Calculated properties

HSE06-D3(BJ)//r2SCAN+rVV10 predicts that the reaction O-[C5H10F3Si]* + HfCl4 → O-HfCl3* + [C5H10F3Si]Cl at a full inhibitor layer of (dimethylamino)dimethyl(3,3,3-trifluoropropyl)silane (bound by SiMe2(C2H4CF3)(NMe2) + H* → SiC5H10F3* + C2H7N; 2.1 per nm²), less one molecule per cell, on amorphous SiO2 film surface with an areal OH density of 4.1/nm² (1.45 nm² cell) (remark: not checked against measurements; one patch of a glass that a learned potential made; the slab has a lower form) has an apparent activation energy relative to the separated reactants of 0.27 eV, a ΔE‡ (from the adsorbed state) of 1.27 eV, a ΔE, separated reactants → adsorbed products of -0.94 eV and a reaction energy to the fully separated products, referenced to the separated reactants of -0.23 eV.